At the DFT (r2SCAN) level, Ba2CmRuO6 in Fm-3m shows an electron band mass of 0.43 m0.
At the DFT (r2SCAN) level, BaTb2ZnO5 in Pnma shows an elastic stiffness constant C11 of 247 GPa, an elastic stiffness constant C12 of 75.5 GPa, an elastic stiffness constant C13 of 99.4 GPa, an elastic stiffness constant C22 of 299 GPa, an elastic stiffness constant C23 of 73.5 GPa and an elastic stiffness constant C33 of 218 GPa.